DFT results

crystal  space group  theory  total (electronic + ionic) dielectric constant
trirutile LiFe2F6  P42nm  r2SCAN+U and HSE06  7.6